Relaxed structures from a DFT study of N on O's site near the interface of SiO2 on the polar faces of GaN

They can include metastable forms and reference structures, such as a clean host or a free molecule. Learned potentials proposed many of the starting structures, and made any amorphous part.

A periodic cell (Ga79H6N76O72Si33, charge +1, net moment 2 μB), relaxed in HSE06:
266
Lattice="11.4786 0 0 -0.4415 11.4701 0 0.483 -0.349 25.1699" pbc="T T T"
N 8.426 7.218 0.491
N 2.306 8.816 0.545
N 4.575 11.108 0.641
N 9.37 4.186 0.692
N 6.235 4.877 0.745
N 3.208 5.716 0.736
N 0.106 6.475 0.724
N 5.383 8.017 0.685
N 1.878 0.434 0.835
N 0.999 3.455 0.847
N 10.707 9.561 0.819
N 10.298 1.181 0.893
N 7.184 1.921 0.902
N 7.698 10.35 0.851
N 4.103 2.709 0.987
Ga 8.001 5.435 1.264
Ga 1.862 7.022 1.33
Ga 10.235 7.732 1.259
Ga 7.18 8.544 1.338
Ga 4.076 9.347 1.293
Ga 6.748 0.119 1.419
Ga 3.699 0.879 1.392
Ga 8.967 2.432 1.435
Ga 11.108 4.727 1.373
Ga 4.986 6.19 1.386
Ga 1.009 10.084 1.371
Ga 0.549 1.688 1.492
Ga 5.87 3.184 1.537
Ga 2.75 3.973 1.459
Ga 9.438 10.884 1.494
N 8.047 5.494 3.248
N 10.237 7.771 3.239
N 11.134 4.718 3.32
N 4.973 6.253 3.317
N 1.883 7.035 3.281
N 7.173 8.532 3.28
N 4.082 9.313 3.255
N 1.008 10.064 3.303
N 6.738 0.118 3.36
N 3.662 0.882 3.35
N 0.571 1.669 3.409
N 8.941 2.434 3.382
N 5.857 3.188 3.444
N 2.753 3.97 3.381
N 9.404 10.84 3.411
Ga 0.099 6.514 3.923
Ga 8.493 7.256 3.942
Ga 5.406 8.04 3.948
Ga 1.894 0.376 3.989
Ga 10.276 1.165 4.027
Ga 7.183 1.901 4.02
Ga 4.074 2.676 4.019
Ga 0.984 3.465 4.005
Ga 9.361 4.236 3.966
Ga 6.307 4.994 3.988
Ga 3.207 5.759 3.97
Ga 2.334 8.808 3.959
Ga 10.722 9.534 3.961
Ga 7.624 10.31 3.982
Ga 4.533 11.079 3.99
N 1.883 0.376 5.929
N 7.166 1.911 5.948
N 0.985 3.455 5.928
N 9.36 4.24 5.909
N 6.295 4.999 5.927
N 3.22 5.756 5.904
N 0.114 6.516 5.883
N 8.495 7.272 5.897
N 5.416 8.043 5.906
N 2.34 8.822 5.906
N 10.736 9.55 5.903
N 7.626 10.317 5.928
N 4.535 11.085 5.938
N 10.276 1.158 5.966
N 4.068 2.687 5.959
Ga 8.932 2.448 6.541
Ga 11.136 4.724 6.537
Ga 1.896 7.03 6.515
Ga 10.258 7.785 6.545
Ga 6.749 0.125 6.576
Ga 3.64 0.888 6.568
Ga 0.582 1.668 6.575
Ga 5.85 3.213 6.561
Ga 2.738 3.987 6.564
Ga 8.045 5.504 6.595
Ga 4.976 6.264 6.584
Ga 7.181 8.541 6.577
Ga 4.103 9.304 6.588
Ga 1.003 10.075 6.586
Ga 9.405 10.815 6.551
N 1.922 7.04 8.436
N 6.759 0.133 8.525
N 3.635 0.895 8.511
N 0.599 1.663 8.524
N 8.917 2.45 8.462
N 5.838 3.224 8.502
N 2.709 4.005 8.498
N 11.133 4.709 8.474
N 4.983 6.266 8.539
N 10.256 7.793 8.491
N 7.192 8.55 8.534
N 9.429 10.805 8.493
N 8.026 5.503 8.552
N 4.121 9.309 8.554
N 1.008 10.085 8.554
Ga 10.261 1.168 9.015
Ga 0.152 6.514 9.001
Ga 7.16 1.944 9.128
Ga 4.043 2.724 9.06
Ga 9.365 4.217 9.131
Ga 2.326 8.789 9.147
Ga 4.541 11.128 9.127
Ga 1.898 0.39 9.231
Ga 0.968 3.454 9.191
Ga 6.26 4.98 9.242
Ga 3.207 5.766 9.181
Ga 8.506 7.277 9.198
Ga 5.457 8.02 9.209
Ga 10.741 9.538 9.21
Ga 7.669 10.335 9.165
N 10.228 1.183 10.887
N 3.981 2.759 10.94
N 0.22 6.521 10.862
N 7.123 1.957 11.071
N 9.351 4.208 11.067
N 3.223 5.764 11.102
N 2.37 8.8 11.093
N 7.739 10.368 11.106
N 4.532 11.15 11.107
N 0.89 3.428 11.208
N 6.215 4.956 11.249
N 8.506 7.269 11.169
N 5.482 8.052 11.222
N 10.787 9.486 11.247
N 1.924 0.405 11.279
Ga 4.125 9.339 11.469
Ga 11.099 4.845 11.599
Ga 6.799 0.162 11.685
Ga 3.741 1.048 11.718
Ga 0.428 1.572 11.704
Ga 8.919 2.416 11.656
Ga 5.716 3.121 11.712
Ga 10.345 7.595 11.665
Ga 9.536 10.909 11.668
Ga 2.71 3.996 11.786
Ga 8.016 5.451 11.771
Ga 1.889 6.998 11.781
Ga 7.272 8.619 11.874
Ga 1.091 10.035 11.919
Ga 4.912 6.268 11.953
O 10.623 6.063 13.043
O 10.98 0.356 13.168
O 4.889 2.085 13.194
H 2.717 3.924 13.315
H 1.669 6.937 13.294
O 6.671 -0.147 13.428
O 8.957 2.006 13.42
O 8.185 5.329 13.562
O 7.43 8.955 13.661
O 1.464 9.775 13.668
O 4.8 6.398 13.777
Si 9.845 0.948 14.237
Si 9.609 5.596 14.235
Si 7.106 10.373 14.375
O 8.531 11.131 14.719
Si 4.974 2.46 14.791
O 6.069 3.671 14.875
O 10.161 4.265 14.937
O 3.163 8.088 14.912
Si 2.4 9.508 14.931
O 3.573 10.644 14.909
Si 3.938 6.685 15.109
O 3.531 2.933 15.341
O 2.828 5.499 15.31
O 9.636 6.833 15.28
O 10.594 1.698 15.457
O 5.459 1.22 15.689
O 0.997 3.51 15.656
O 6.135 10.258 15.682
Si 10.909 3.225 15.91
Si 2.5 4.039 15.914
Si 4.773 11.104 15.9
O 7.375 5.868 16.042
Si 6.787 4.34 16.163
O 1.576 9.602 16.31
Si 8.532 6.962 16.436
O 4.793 6.795 16.526
O 7.92 3.328 16.7
O 8.212 8.541 16.658
O 10.528 9.877 16.835
O 5.636 4.459 17.305
O 10.375 3.392 17.448
O 4.267 10.86 17.416
O 2.604 4.142 17.503
Si 0.513 9.605 17.49
Si 9.051 9.67 17.474
O 8.151 10.999 17.66
Si 5.277 5.951 17.842
O 9.12 6.496 17.869
Si 8.851 3.241 18.028
O 0.55 8.181 18.293
O 0.914 10.797 18.535
O 6.601 6.444 18.692
O 8.633 1.853 18.803
Si 4.935 -0.102 18.919
Si 2.75 4.885 18.904
O 4.058 5.845 18.898
Si 8.061 0.36 18.956
O 9.42 9.238 19
O 6.467 0.337 19.099
O 8.377 4.384 19.085
Si 8.137 5.987 19.052
O 4.015 1.191 19.229
O 1.456 5.808 19.229
Si 0.979 7.304 19.581
O 2.923 3.675 19.942
O 4.108 10.075 19.873
Si 1.217 -0.12 20.052
Si 3.152 2.119 20.248
O 2.298 8.05 20.209
O 1.677 1.411 20.264
O 8.189 11.13 20.311
O 8.607 6.639 20.447
Si 9.452 10.133 20.352
O 10.745 11.088 20.532
O 11.239 7.194 20.664
Si 2.931 9.423 20.732
O 1.772 10.486 21.01
Si 9.755 7.398 21.29
O 9.446 8.979 21.469
O 3.993 2.189 21.621
O 5.247 0.003 22.408
N 3.361 8.866 22.406
Si 4.801 1.492 22.806
O 9.62 6.813 22.824
O 5.479 8.953 23.395
O 6.029 2.247 23.548
O 4.936 4.535 23.506
O 11.028 4.624 23.52
O 1.249 7.608 23.526
O 9.804 2.234 23.61
O 8.353 4.424 23.637
O 2.314 4.972 23.588
O 6.901 6.569 23.635
O 1.095 0.999 23.673
O 7.736 -0.271 23.808
O 4.166 6.931 23.841
O 8.146 8.636 23.819
O 1.98 10.151 23.823
O 9.859 10.611 23.836
Ga 5.556 10.714 23.849
Ga 0.771 5.866 23.949
Si 8.466 7.057 23.928
O 3.649 1.152 23.958
Si 9.784 3.772 24.04
Ga 6.597 3.998 23.966
Si 2.425 8.584 23.95
Ga 10.83 0.856 24.094
Si 3.748 5.353 24.121
Si 5.673 7.551 24.105
Si 2.356 0.244 24.252
Si 8.394 10.152 24.257
H 7.632 1.536 25.049
H 1.509 3.077 24.996
H 11.125 9.338 24.976
H 4.645 2.366 25.142

A periodic cell (Ga79H6N76O72Si33, net moment 1 μB), relaxed in HSE06:
266
Lattice="11.4786 0 0 -0.4415 11.4701 0 0.483 -0.349 25.1699" pbc="T T T"
N 8.447 7.197 0.519
N 2.267 8.849 0.497
N 4.563 11.094 0.585
N 9.364 4.179 0.709
N 3.211 5.746 0.709
N 0.102 6.472 0.734
N 5.392 8.018 0.677
N 6.231 4.883 0.753
N 10.686 9.562 0.842
N 1.87 0.453 0.851
N 10.298 1.189 0.914
N 7.175 1.924 0.898
N 0.994 3.469 0.853
N 7.701 10.35 0.856
N 4.088 2.715 0.956
Ga 4.051 9.345 1.233
Ga 3.702 0.873 1.341
Ga 7.998 5.43 1.272
Ga 1.858 7.055 1.288
Ga 10.237 7.732 1.264
Ga 7.183 8.545 1.324
Ga 6.727 0.106 1.36
Ga 8.955 2.427 1.439
Ga 2.751 3.998 1.424
Ga 11.103 4.733 1.373
Ga 4.983 6.209 1.371
Ga 0.996 10.095 1.352
Ga 0.549 1.703 1.5
Ga 5.857 3.183 1.522
Ga 9.431 10.89 1.497
N 4.074 9.313 3.227
N 6.729 0.118 3.332
N 3.66 0.886 3.325
N 11.128 4.72 3.327
N 8.042 5.493 3.259
N 4.969 6.257 3.31
N 1.88 7.041 3.262
N 10.234 7.773 3.251
N 7.171 8.532 3.277
N 1.001 10.07 3.301
N 0.567 1.676 3.42
N 8.933 2.435 3.389
N 5.849 3.19 3.434
N 2.751 3.978 3.36
N 9.399 10.844 3.42
Ga 3.201 5.766 3.948
Ga 0.101 6.519 3.91
Ga 8.489 7.259 3.936
Ga 5.398 8.047 3.925
Ga 2.331 8.813 3.936
Ga 1.896 0.378 3.968
Ga 10.271 1.168 4.022
Ga 7.17 1.894 4.001
Ga 4.066 2.676 3.994
Ga 0.986 3.472 3.994
Ga 9.356 4.236 3.964
Ga 6.298 4.995 3.976
Ga 10.719 9.538 3.953
Ga 7.613 10.315 3.962
Ga 4.527 11.078 3.956
N 1.881 0.378 5.919
N 7.159 1.91 5.938
N 4.062 2.688 5.945
N 0.985 3.459 5.924
N 9.356 4.241 5.912
N 6.29 4.998 5.922
N 3.216 5.758 5.892
N 0.112 6.518 5.88
N 8.49 7.273 5.898
N 5.411 8.045 5.895
N 2.336 8.823 5.895
N 10.731 9.552 5.903
N 7.619 10.319 5.919
N 4.53 11.085 5.92
N 10.272 1.159 5.968
Ga 8.924 2.447 6.53
Ga 5.844 3.212 6.546
Ga 11.134 4.726 6.526
Ga 1.893 7.032 6.501
Ga 10.255 7.786 6.536
Ga 9.398 10.815 6.539
Ga 6.741 0.124 6.561
Ga 3.638 0.889 6.551
Ga 0.581 1.669 6.56
Ga 2.737 3.989 6.551
Ga 8.039 5.505 6.586
Ga 4.97 6.266 6.568
Ga 7.174 8.543 6.564
Ga 4.099 9.307 6.57
Ga 1.001 10.076 6.57
N 1.919 7.039 8.428
N 6.754 0.132 8.517
N 3.633 0.895 8.502
N 0.596 1.662 8.516
N 8.91 2.448 8.457
N 5.833 3.223 8.494
N 2.708 4.004 8.491
N 11.13 4.708 8.468
N 8.021 5.504 8.549
N 4.979 6.266 8.53
N 10.252 7.792 8.489
N 7.187 8.55 8.528
N 4.117 9.309 8.545
N 1.005 10.085 8.545
N 9.423 10.803 8.489
Ga 10.257 1.167 9.003
Ga 0.149 6.513 8.991
Ga 7.154 1.943 9.12
Ga 4.04 2.723 9.053
Ga 9.361 4.215 9.119
Ga 2.322 8.789 9.134
Ga 4.537 11.127 9.117
Ga 1.896 0.389 9.218
Ga 0.966 3.453 9.178
Ga 6.255 4.978 9.232
Ga 3.204 5.766 9.171
Ga 8.5 7.278 9.192
Ga 5.452 8.019 9.198
Ga 10.738 9.537 9.2
Ga 7.663 10.335 9.158
N 10.225 1.18 10.879
N 3.98 2.756 10.937
N 0.216 6.518 10.855
N 7.118 1.954 11.067
N 9.348 4.205 11.056
N 3.22 5.761 11.095
N 2.365 8.798 11.082
N 7.734 10.366 11.104
N 4.528 11.147 11.102
N 0.889 3.425 11.198
N 6.211 4.953 11.244
N 8.501 7.269 11.169
N 5.478 8.05 11.217
N 10.786 9.483 11.243
N 1.922 0.402 11.272
Ga 4.12 9.336 11.459
Ga 8.916 2.413 11.647
Ga 11.096 4.84 11.589
Ga 6.794 0.159 11.685
Ga 3.737 1.044 11.715
Ga 0.426 1.569 11.69
Ga 5.713 3.118 11.713
Ga 10.342 7.592 11.656
Ga 9.533 10.906 11.662
Ga 2.707 3.993 11.78
Ga 8.014 5.447 11.763
Ga 1.886 6.997 11.772
Ga 4.909 6.265 11.947
Ga 7.264 8.62 11.877
Ga 1.091 10.032 11.916
O 10.626 6.044 13.039
O 10.97 0.344 13.161
O 4.881 2.08 13.2
H 2.71 3.923 13.31
H 1.668 6.944 13.286
O 6.66 -0.134 13.43
O 8.962 2.01 13.413
O 8.191 5.31 13.552
O 7.402 8.965 13.666
O 1.493 9.782 13.661
O 4.802 6.382 13.772
Si 9.841 0.946 14.232
Si 9.61 5.584 14.233
Si 7.086 10.384 14.386
O 8.517 11.138 14.719
Si 4.967 2.451 14.802
O 6.074 3.652 14.879
O 3.183 8.087 14.901
Si 2.405 9.502 14.944
O 10.157 4.262 14.956
O 3.564 10.647 14.962
Si 3.947 6.68 15.108
O 3.526 2.942 15.342
O 2.826 5.503 15.31
O 9.633 6.833 15.262
O 10.604 1.694 15.443
O 5.437 1.219 15.718
O 0.997 3.515 15.68
O 6.125 10.273 15.7
Si 10.91 3.215 15.922
Si 2.502 4.048 15.93
O 7.395 5.841 16.035
Si 4.757 11.104 15.963
Si 6.797 4.317 16.168
O 1.56 9.561 16.307
Si 8.544 6.944 16.436
O 4.811 6.783 16.519
O 7.92 3.297 16.707
O 8.215 8.52 16.667
O 10.534 9.844 16.868
O 5.649 4.45 17.306
O 10.37 3.353 17.459
O 2.62 4.161 17.515
Si 0.531 9.599 17.522
Si 9.054 9.641 17.498
O 4.26 10.85 17.477
O 8.156 10.973 17.682
Si 5.303 5.947 17.842
O 9.149 6.465 17.855
Si 8.845 3.207 18.042
O 0.601 8.204 18.361
O 0.928 10.831 18.514
O 6.637 6.438 18.674
O 8.612 1.823 18.821
Si 2.783 4.892 18.924
O 4.098 5.844 18.907
Si 4.918 -0.151 19.008
Si 8.052 0.321 18.986
O 9.404 9.195 19.02
O 6.463 0.284 19.13
O 8.385 4.366 19.086
Si 8.168 5.974 19.052
O 4.037 1.18 19.302
O 1.508 5.83 19.253
Si 1.045 7.325 19.651
O 2.959 3.674 19.948
Si 1.22 -0.11 20.043
O 4.064 10.059 19.963
O 1.661 1.432 20.25
Si 3.147 2.117 20.288
O 2.322 8.056 20.33
O 8.189 11.09 20.334
O 8.64 6.627 20.441
Si 9.463 10.106 20.364
O 10.733 11.094 20.486
O 11.267 7.156 20.681
Si 2.926 9.43 20.942
O 1.732 10.512 21.029
Si 9.792 7.37 21.303
O 9.497 8.954 21.481
O 3.926 2.202 21.698
O 5.43 0.102 22.285
N 3.338 9.169 22.609
Si 4.825 1.478 22.807
O 9.656 6.746 22.819
O 5.824 8.915 23.336
O 4.949 4.569 23.474
O 1.147 7.611 23.542
O 9.773 2.226 23.624
O 5.977 2.282 23.617
O 8.361 4.412 23.645
O 11.054 4.58 23.555
O 2.334 5.031 23.56
O 1.116 1.178 23.747
O 6.976 6.546 23.671
Ga 5.546 10.64 23.717
O 7.734 -0.278 23.844
O 4.239 6.965 23.797
O 8.345 8.622 23.85
O 9.873 10.662 23.837
O 3.702 0.937 23.925
Ga 0.766 5.87 23.945
Si 8.531 7.038 23.945
Si 2.277 8.684 23.872
O 1.555 10.165 23.894
Ga 6.595 4.03 23.972
Ga 10.846 0.889 24.108
Si 9.783 3.761 24.057
Si 3.772 5.413 24.081
Si 5.739 7.551 24.077
Si 2.291 0.243 24.26
Si 8.417 10.16 24.256
H 7.627 1.544 25.044
H 1.48 3.061 25.002
H 11.123 9.338 24.997
H 4.681 2.384 25.113

A periodic cell (Ga79H6N76O72Si33, charge -1), relaxed in HSE06:
266
Lattice="11.4786 0 0 -0.4415 11.4701 0 0.483 -0.349 25.1699" pbc="T T T"
N 2.294 8.844 0.497
N 8.473 7.168 0.552
N 5.415 8.042 0.579
N 9.382 4.162 0.699
N 3.227 5.735 0.718
N 0.124 6.489 0.713
N 1.873 0.467 0.848
N 0.998 3.465 0.848
N 6.245 4.858 0.756
N 10.668 9.556 0.827
N 7.652 10.38 0.839
N 10.299 1.167 0.881
N 7.161 1.902 0.872
N 4.482 11.081 0.875
N 4.072 2.691 0.955
Ga 11.117 4.741 1.347
Ga 8.009 5.403 1.274
Ga 5.009 6.222 1.329
Ga 1.881 7.067 1.272
Ga 10.247 7.726 1.267
Ga 7.175 8.556 1.29
Ga 4.059 9.33 1.251
Ga 1.003 10.093 1.308
Ga 6.648 0.094 1.352
Ga 3.675 0.86 1.425
Ga 8.946 2.402 1.4
Ga 2.758 3.99 1.422
Ga 0.544 1.693 1.479
Ga 5.843 3.159 1.513
Ga 9.393 10.878 1.454
N 11.131 4.719 3.313
N 8.047 5.481 3.262
N 4.981 6.253 3.287
N 1.879 7.035 3.259
N 10.24 7.766 3.253
N 7.171 8.526 3.262
N 4.074 9.265 3.279
N 1 10.065 3.287
N 6.738 0.121 3.364
N 3.629 0.904 3.408
N 0.553 1.674 3.41
N 8.927 2.428 3.365
N 5.842 3.18 3.434
N 2.752 3.977 3.363
N 9.392 10.834 3.394
Ga 9.361 4.223 3.945
Ga 3.209 5.769 3.929
Ga 0.107 6.513 3.901
Ga 8.488 7.255 3.919
Ga 5.405 8.033 3.933
Ga 2.326 8.805 3.936
Ga 10.72 9.539 3.932
Ga 7.608 10.312 3.95
Ga 4.521 11.065 3.92
Ga 1.873 0.372 3.977
Ga 10.259 1.158 3.998
Ga 7.168 1.887 3.997
Ga 4.06 2.68 4.014
Ga 0.984 3.467 3.979
Ga 6.297 4.985 3.958
N 1.866 0.372 5.934
N 7.158 1.912 5.944
N 0.983 3.455 5.92
N 9.357 4.233 5.905
N 6.289 4.994 5.917
N 3.218 5.757 5.887
N 0.112 6.512 5.88
N 8.491 7.267 5.892
N 5.417 8.034 5.91
N 2.327 8.819 5.906
N 10.726 9.549 5.895
N 7.62 10.31 5.921
N 4.527 11.079 5.921
N 10.265 1.154 5.957
N 4.062 2.693 5.968
Ga 6.736 0.118 6.544
Ga 3.636 0.882 6.536
Ga 8.922 2.442 6.523
Ga 5.845 3.211 6.547
Ga 2.734 3.991 6.547
Ga 11.132 4.722 6.516
Ga 1.894 7.027 6.496
Ga 10.254 7.782 6.523
Ga 9.395 10.81 6.53
Ga 0.571 1.667 6.553
Ga 8.039 5.5 6.572
Ga 4.971 6.259 6.566
Ga 7.177 8.538 6.561
Ga 4.097 9.303 6.557
Ga 0.992 10.07 6.568
N 1.919 7.033 8.43
N 6.753 0.129 8.515
N 3.629 0.892 8.502
N 0.59 1.661 8.516
N 8.909 2.446 8.456
N 5.833 3.222 8.5
N 2.704 4.004 8.494
N 11.128 4.706 8.466
N 8.02 5.502 8.545
N 4.977 6.26 8.535
N 10.25 7.79 8.486
N 7.188 8.548 8.533
N 4.115 9.304 8.548
N 1 10.08 8.549
N 9.422 10.801 8.489
Ga 10.254 1.164 8.999
Ga 4.038 2.72 9.047
Ga 0.147 6.511 8.985
Ga 7.152 1.939 9.115
Ga 9.359 4.214 9.113
Ga 2.32 8.786 9.129
Ga 4.536 11.124 9.106
Ga 1.892 0.386 9.207
Ga 0.963 3.452 9.172
Ga 6.256 4.976 9.232
Ga 3.203 5.763 9.172
Ga 8.499 7.275 9.189
Ga 5.451 8.016 9.192
Ga 10.734 9.535 9.197
Ga 7.66 10.333 9.153
N 10.221 1.178 10.878
N 3.978 2.754 10.938
N 0.215 6.516 10.853
N 7.116 1.954 11.068
N 9.346 4.205 11.054
N 3.219 5.76 11.101
N 2.361 8.797 11.082
N 7.731 10.366 11.106
N 4.526 11.146 11.102
N 0.886 3.424 11.197
N 6.211 4.952 11.249
N 8.499 7.27 11.174
N 5.478 8.049 11.219
N 10.785 9.483 11.249
N 1.916 0.399 11.27
Ga 4.117 9.334 11.45
Ga 8.913 2.414 11.644
Ga 11.094 4.838 11.585
Ga 6.791 0.159 11.685
Ga 3.73 1.04 11.699
Ga 0.424 1.569 11.683
Ga 5.711 3.117 11.718
Ga 10.341 7.592 11.651
Ga 9.53 10.905 11.662
Ga 2.705 3.991 11.782
Ga 8.014 5.447 11.766
Ga 1.884 6.997 11.771
Ga 4.909 6.266 11.949
Ga 7.261 8.624 11.883
Ga 1.092 10.031 11.922
O 10.633 6.042 13.041
O 10.966 0.344 13.163
O 4.882 2.109 13.214
H 2.699 3.921 13.313
H 1.667 6.953 13.287
O 6.658 -0.113 13.435
O 8.971 2.026 13.414
O 8.198 5.316 13.557
O 7.386 8.983 13.674
O 1.51 9.796 13.669
O 4.808 6.386 13.776
Si 9.844 0.956 14.233
Si 9.618 5.589 14.237
Si 7.076 10.405 14.397
O 8.512 11.156 14.726
Si 4.973 2.475 14.816
O 6.088 3.669 14.895
O 3.206 8.107 14.903
O 10.165 4.271 14.97
Si 2.415 9.516 14.958
O 3.563 10.671 14.991
Si 3.96 6.694 15.114
O 2.828 5.527 15.316
O 9.645 6.842 15.264
O 10.617 1.704 15.44
O 3.539 2.976 15.372
O 5.439 1.242 15.732
O 1.008 3.53 15.7
O 6.121 10.301 15.717
Si 10.92 3.223 15.932
Si 2.508 4.078 15.957
O 7.42 5.845 16.047
Si 4.752 11.131 15.998
Si 6.814 4.325 16.186
O 1.571 9.556 16.322
Si 8.566 6.95 16.45
O 4.829 6.79 16.522
O 7.932 3.298 16.722
O 8.236 8.524 16.684
O 10.561 9.827 16.9
O 5.667 4.464 17.323
O 10.38 3.354 17.468
O 2.613 4.22 17.538
Si 9.078 9.639 17.526
O 4.245 10.889 17.508
Si 0.565 9.62 17.558
O 8.192 10.98 17.696
Si 5.327 5.965 17.853
O 9.179 6.468 17.865
Si 8.857 3.209 18.058
O 0.666 8.253 18.434
O 0.939 10.886 18.51
O 6.668 6.456 18.672
O 8.627 1.827 18.836
O 4.131 5.87 18.923
Si 8.066 0.323 18.997
Si 2.807 4.928 18.961
O 9.409 9.193 19.049
Si 4.92 -0.13 19.054
O 6.479 0.282 19.104
O 8.401 4.375 19.095
Si 8.194 5.985 19.065
O 1.557 5.884 19.315
O 4.058 1.211 19.355
Si 1.091 7.375 19.738
O 2.988 3.699 19.965
O 4.063 10.063 19.981
Si 1.232 -0.078 20.052
O 1.661 1.471 20.253
Si 3.155 2.143 20.341
O 8.187 11.087 20.349
Si 9.473 10.113 20.391
O 8.66 6.632 20.456
O 2.323 8.099 20.483
O 10.737 11.11 20.479
O 11.275 7.169 20.71
O 1.733 10.552 21.038
Si 2.962 9.487 21.064
Si 9.803 7.378 21.332
O 9.505 8.962 21.509
O 3.886 2.238 21.772
O 5.512 0.216 21.935
N 3.517 9.319 22.663
Si 4.88 1.427 22.761
O 9.687 6.746 22.839
O 6.054 8.531 22.839
Ga 5.309 10.173 22.887
O 1.341 7.601 23.442
O 4.967 4.506 23.498
O 6.014 2.228 23.596
O 9.873 2.241 23.575
O 8.392 4.34 23.618
O 11.083 4.629 23.571
O 2.356 4.969 23.582
O 1.147 1.12 23.724
O 7.053 6.398 23.739
O 9.563 10.791 23.72
O 3.789 0.75 23.844
O 4.282 6.903 23.8
Si 2.401 8.744 23.827
O 6.834 10.833 23.816
Ga 0.832 5.908 23.921
Si 5.806 7.452 23.95
O 8.362 8.57 23.925
Si 9.833 3.759 24.041
Ga 6.627 3.984 23.967
Si 8.568 6.993 23.985
O 1.473 10.111 23.986
Ga 10.862 0.853 24.079
Si 3.795 5.37 24.091
Si 2.33 0.189 24.246
Si 8.195 10.138 24.221
H 7.548 1.53 25.02
H 1.496 3.067 24.996
H 11.14 9.3 24.979
H 4.661 2.314 25.111
